Ba3Sn2O7 (I4/mmm), Pb substituting for Sn, 1 in 4
functional: r2SCAN
energy of substitution: 2.9 eV

NbPd5Al (P4/mmm), point defect Zn_Pd (11-fold site), 1 out of 20
functional: HSE06
energy of substitution: 2.0 eV

Ga3Al3N4P2 (P-4m2), point defect Se_P, 1 out of 8
functional: r2SCAN
energy of substitution: 0.8 eV

TaW4Mo3 (Pmmm), point defect Re_Mo (site 1 of 2), 1 out of 12
functional: r2SCAN+rVV10
energy of substitution: -0.1 eV

β-lithium orthotantalate, point defect Se_O (site 4 of 4), 1 out of 16
functional: LDA
remark: doubtful: it includes the strain energy of another functional's geometry
energy of substitution: 5.4 eV

Sr3GaSb3 (P21/c), point defect Cd_Ga (site 1 of 2), 1 out of 8
functional: PBEsol
remark: doubtful
energy of substitution: 0.3 eV

Au4InSn2 (Pbam), point defect Hg_In, 1 out of 4
functional: HSE06
energy of substitution: 0.5 eV

VIr3 (Pm-3m), Pd substituting for Ir, 1 in 24
functional: TM
remark: doubtful: it includes the strain energy of another functional's geometry
energy of substitution: 0.6 eV

Mn3Al4 (I4/mmm), point defect Cu_Mn (8-fold site), 1 out of 15
functional: r2SCAN
remark: doubtful: the cells may be in different spin or electronic states, so their differences needn't come from the stated change
energy of substitution: 1.3 eV

PdNiGe (P4/nmm), As substituting for Pd, 1 in 8
functional: r2SCAN+rVV10
energy of substitution: 2.5 eV

In7NP6 (Cm), point defect As_P (site 3 of 3), 1 out of 12
functional: MS-PBEl
remark: doubtful: it includes the strain energy of another functional's geometry
energy of substitution: 0.0 eV

AuSn4Sb3 (Pmn21), In substituting for Sn (site 1 of 3), 1 in 16
functional: r2SCAN
energy of substitution: -0.2 eV

Sr3Ag2Zn2P4 (P-3m1), point defect Si_P (4-fold site), 1 out of 16
functional: HSE06
energy of substitution: 1.8 eV

SrAgBiSe3 (P21/m), point defect Hf_Bi, 1 out of 4
functional: PET-OMat-S (machine-learned potential)
energy of substitution: -2.2 eV

MnFeCo2Ni4 (P4/mmm), point defect Pt_Co (next to 4 Mn and 8 Ni), 1 out of 8
functional: PBEsol
energy of substitution: -0.6 eV

TiNb2Si6 (C222), point defect In_Si (next to 4 Nb, 9 Si and 1 Ti), 1 out of 24
functional: r2SCAN+D3(BJ)-ATM
remark: doubtful: it includes the strain energy of another functional's geometry
energy of substitution: 1.8 eV

MgZnRhO4 (Imma), In substituting for Zn, 1 in 4
functional: PBEsol
remark: doubtful
energy of substitution: -0.6 eV

Ba2GeTe2F2 (P-4m2), point defect As_Te, 1 out of 8
functional: r2SCAN+SOC
remark: doubtful: it includes the strain energy of another functional's geometry
energy of substitution: 1.2 eV

LaPt6Ga4 (P-6m2), point defect Hg_Ga (9-fold site), 1 out of 12
functional: PBEsol
energy of substitution: 2.5 eV

Ti2Ta2C3 (P-1), point defect Sc_Ta, 1 out of 8
functional: PBEsol
energy of substitution: 0.2 eV

monoclinic tantalum ditelluride (C2/m), point defect Se_Te (site 3 of 3), 1 out of 18
functional: rev-vdW-DF2
remark: doubtful: it includes the strain energy of another functional's geometry
energy of substitution: -0.7 eV

ZnIn2Se4 (I41/amd), Ag substituting for Zn, 1 in 4
functional: optB88-vdW
remark: doubtful: it includes the strain energy of another functional's geometry
energy of substitution: 1.4 eV

AuAg3 (I4/mmm), point defect In_Au, 1 out of 8
functional: PET-MAD-S 1.6 (machine-learned potential)
energy of substitution: 0.1 eV

CrF5 (chromium pentafluoride) (Pbcm), point defect Mn_Cr, 1 out of 4
functional: r2SCAN+rVV10
remark: doubtful
energy of substitution: 1.4 eV

BaNb7O9 (P4/mmm), point defect Se_O (site 1 of 4), 1 out of 18
functional: r2SCAN
energy of substitution: 4.4 eV

Cu2Ga2STe3 (C2), point defect Ag_Cu, 1 out of 8
functional: HSE06
remark: doubtful: it includes the strain energy of another functional's geometry
energy of substitution: 0.3 eV

Fe2Al3Si (Fd-3m), Ge substituting for Si, 1 in 4
functional: r2SCAN-L
energy of substitution: 1.0 eV

KTl2Br3 (C2/m), point defect Te_Br (site 2 of 2), 1 out of 15
functional: PET-OMat-S (machine-learned potential)
energy of substitution: 2.3 eV

HgIn2Se2Te2 (C2), point defect Ga_In (site 1 of 2), 1 out of 10
functional: r2SCAN+SOC
remark: doubtful: it includes the strain energy of another functional's geometry
energy of substitution: 0.1 eV

YB6 (yttrium hexaboride) (Pm-3m), point defect Mg_Y, 1 out of 8
functional: LDA
remark: doubtful: it includes the strain energy of another functional's geometry
energy of substitution: 3.2 eV

fergusonite YNbO4 (C2/c), Cu substituting for Nb, 1 in 4
functional: r2SCAN
energy of substitution: 12.6 eV

InGa7Te3Se5 (P3m1), S substituting for Se (site 3 of 5), 1 in 15
functional: LDA
remark: doubtful: it includes the strain energy of another functional's geometry
energy of substitution: -0.2 eV